{"formula": "monoclinic NpNaK₂O₄", "sg": "P2/m", "xc": "r²SCAN", "electron effective mass m* [m0]": 10.00}
{"formula": "PrGdAg2O4", "sg": "P-3m1", "xc": "r²SCAN", "electron effective mass m* [m0]": 0.64}
{"formula": "monoclinic Fe₅O₂F₈", "sg": "P2₁/c", "xc": "r²SCAN+U", "electron effective mass m* [m0]": 42.00}
{"formula": "triclinic WBa₂K₃O₆", "sg": "P-1", "xc": "r²SCAN+U", "electron effective mass m* [m0]": 0.68}
{"formula": "rhombohedral Pt₃Hg₂O₈", "sg": "R-3m", "xc": "r²SCAN", "electron effective mass m* [m0]": 0.41}
{"formula": "orthorhombic Cd₂Mg₂RbSb₃", "sg": "Pmmm", "xc": "r²SCAN+rVV10", "electron effective mass m* [m0]": 0.17}
{"formula": "orthorhombic Sn₂BaO₃", "sg": "Imma", "xc": "r²SCAN", "electron effective mass m* [m0]": 0.34}
{"formula": "monoclinic Mg₂K₃RbGe₂", "sg": "Pm", "xc": "r²SCAN", "electron effective mass m* [m0]": 0.14}
{"formula": "monoclinic C₄H₄N₂", "sg": "P2₁/c", "xc": "r²SCAN+rVV10", "electron effective mass m* [m0]": 6.10}
{"formula": "triclinic C₂₂H₄₀N₄", "sg": "P-1", "xc": "r²SCAN+rVV10", "electron effective mass m* [m0]": 11.00}
{"formula": "trigonal AlSc₂F₉", "sg": "P-3m1", "xc": "r²SCAN", "electron effective mass m* [m0]": 5.00}
{"formula": "monoclinic C₁₀H₁₄Cu₂I₂N₄Se₂", "sg": "P2₁/c", "xc": "r²SCAN+rVV10", "electron effective mass m* [m0]": 4.10}
{"formula": "monoclinic C₅H₇Cl₂NO₂", "sg": "P2₁/c", "xc": "r²SCAN+rVV10", "electron effective mass m* [m0]": 3.90}
{"formula": "monoclinic Co₃K₄F₁₂", "sg": "C2/m", "xc": "r²SCAN+U", "electron effective mass m* [m0]": 46.00}
{"formula": "RbGdO2", "sg": "R-3m", "xc": "r²SCAN", "electron effective mass m* [m0]": 0.65}
{"formula": "CrTiSnO6", "sg": "P42nm", "xc": "r²SCAN+U", "electron effective mass m* [m0]": 7.40}
{"formula": "alpha-NpNa₂O₄", "xc": "r²SCAN", "electron effective mass m* [m0]": 5.80}
{"formula": "C20H26N4O6", "sg": "P-1", "xc": "r²SCAN+rVV10", "electron effective mass m* [m0]": 3.00}
{"formula": "monoclinic MnBaB₂O₅", "sg": "P2₁/c", "xc": "r²SCAN+U", "electron effective mass m* [m0]": 0.64}
{"formula": "triclinic C₃₀H₄₄P₂PtS₂", "sg": "P-1", "xc": "r²SCAN+rVV10", "electron effective mass m* [m0]": 4.60}
{"formula": "tetragonal Mo₂MnCaO₈", "sg": "I-4m2", "xc": "r²SCAN+U", "electron effective mass m* [m0]": 1.60}
{"formula": "monoclinic CaIBr", "sg": "P2₁/m", "xc": "r²SCAN+rVV10", "electron effective mass m* [m0]": 0.80}
{"formula": "orthorhombic AuLaBaS₃", "sg": "Pnma", "xc": "r²SCAN+rVV10", "electron effective mass m* [m0]": 1.10}
{"formula": "monoclinic ZrYbSi₂O₇", "sg": "C2", "xc": "r²SCAN", "electron effective mass m* [m0]": 2.60}